Calculated properties

Within transition-state theory on HSE06-D3(BJ)//r2SCAN+rVV10, the reaction O-H* + HfCl4 → O-HfCl3* + HCl on β-Si3N4(0001) surface terminated with 6.0 OH nm⁻² and 6.0 NH nm⁻² (1.50 nm² cell, gas at 10 Pa) (remark: r2SCAN+rVV10 missed its lab check on sticking probabilities; a lower path may exist; the slab has a lower form) is found to have a log10 of the rate constant of the reverse reaction in s⁻¹ at 250 °C of 8.2 and a log10 of the probability of reaction per gas-surface collision at 250 °C of -5.8.
The reaction [C4H9S]* + MoCl5 → Cl* + [C4H9S]MoCl4 at a full inhibitor layer of butanethiol (bound by BuSH + OH* → C4H9S* + H2O; 3.3 per nm²) on non-crystalline HfO2 with 6.7 surface OH groups per square nanometer (1.19 nm² cell, gas at 10 Pa) was studied in transition-state theory on r2SCAN+rVV10 (remark: not checked against measurements; an unconfirmed saddle; in the adsorbed product the ligand only bridges to the surface; one patch of a glass that a learned potential made; with estimated vibrations), where its log10 of the rate constant of the reverse reaction in s⁻¹ at 400 °C equals 8.8.
The reaction MoCl5 → MoCl4* + Cl* at a full inhibitor layer of butanethiol (bound by BuSH → C4H9S* + ½ H2; 5.9 per nm²) on clean (110) facet of Mo (1.54 nm² cell, gas at 10 Pa) was studied in transition-state theory on rev-vdW-DF2//r2SCAN+rVV10 (remark: not checked against measurements; each molecule is taken to wait as the bound ion; from a constrained structure, not a true saddle; its electronic state is in doubt; the inhibitors move aside, over an unknown barrier; the top may be a constrained point on the way into the layer; with estimated vibrations), where its log10 of the rate constant of the reverse reaction in s⁻¹ at 400 °C equals -1.2.
Within transition-state theory on rev-vdW-DF2//r2SCAN+rVV10, the reaction Hf(OtBu)4 → C16H35HfO4* + H* (by C-H scission; Hf(OtBu)4 = tetrakis(tert-butoxo)hafnium) at a full inhibitor layer of bis(dimethylamino)dimethylsilane (bound by SiMe2(NMe2)2 → SiC4H12N* + C2H6N*; 1.3 per nm²), less one molecule per cell, on bare W(110) (1.48 nm² cell, gas at 10 Pa) (remark: not checked against measurements; with estimated vibrations) is found to have a log10 of the rate constant of the reverse reaction in s⁻¹ at 250 °C of 2.0 and a log10 of the probability of reaction per gas-surface collision at 250 °C of -10.2.
Within transition-state theory on rev-vdW-DF2//r2SCAN+rVV10, the reaction RuO4 → RuO3* + O* at a full inhibitor layer of (dimethylamino)trimethylsilane (bound by SiMe3(NMe2) → SiC5H14N* + ½ H2; 1.9 per nm²) on clean (0001) facet of Ru (1.57 nm² cell, gas at 10 Pa) (remark: not checked against measurements; from a constrained structure, not a true saddle; its electronic state is in doubt; the inhibitors move aside, over an unknown barrier; with estimated vibrations) is found to have a log10 of the rate constant of the reverse reaction in s⁻¹ at 250 °C of 10.8.
The reaction WCl5 → WCl4* + Cl* at a full inhibitor layer of acetylacetone (enol) (bound by Hacac → C5H7O2* + ½ H2; 3.4 per nm²), less one molecule per cell, on TiN(100) (clean surface) (1.78 nm² cell, gas at 10 Pa) was studied in transition-state theory on optB88-vdW//r2SCAN+rVV10 (remark: not checked against measurements; from a constrained structure, not a true saddle; its electronic state is in doubt; with estimated vibrations), where its log10 of the rate constant of the reverse reaction in s⁻¹ at 400 °C equals 2.9.
Within transition-state theory on ωB97M-V//r2SCAN+rVV10, the reaction F* + aniline → NHPh* + HF on amorphous Al2O3 with 7.2 × 10¹⁴ F atoms/cm² (1.11 nm² cell, gas at 10 Pa) (remark: r2SCAN+rVV10 missed its lab check on sticking probabilities; one patch of a glass that a learned potential made; the slab has a lower form) is found to have a log10 of the rate constant of the reverse reaction in s⁻¹ at 250 °C of 11.9 and a log10 of the probability of reaction per gas-surface collision at 250 °C of -7.9.
Within transition-state theory on r2SCAN+rVV10, the reaction HfI4 → HfI3* + I* at a full inhibitor layer of ethanol (bound by EtOH → C2H5O* + ½ H2; 4.7 per nm²) on clean (111) facet of Cu (1.48 nm² cell, gas at 10 Pa) (remark: not checked against measurements; a product has no bond to the surface, and might desorb; from a constrained structure, not a true saddle; includes a rearrangement of the surface; the inhibitors move aside, over an unknown barrier; with estimated vibrations) is found to have a log10 of the rate constant of the reverse reaction in s⁻¹ at 250 °C of 2.1.
The reaction Ru(PhEt)(Et-chd·H)* + H2 → Ru(Et-chd·H)(H2)* + PhEt (with further changes of bonds) on methylated amorphous SiO2 (a model of SiOCH), with 2.8 Si-CH3 and 1.4 OH per nm², carrying the product of O-H* + Ru(PhEt)(Et-chd) → O-Ru(PhEt)(Et-chd·H)* (1.45 nm² cell, gas at 10 Pa) was studied in transition-state theory on ωB97M-V//r2SCAN+rVV10 (remark: not checked against measurements; a lower path may exist; a structure isn't fully relaxed; an unconfirmed saddle; one patch of a glass that a learned potential made; other bonds change too; the saddle may be that of another motion; the slab may have a lower form; with estimated vibrations), where its log10 of the rate constant of the reverse reaction in s⁻¹ at 250 °C equals -0.8.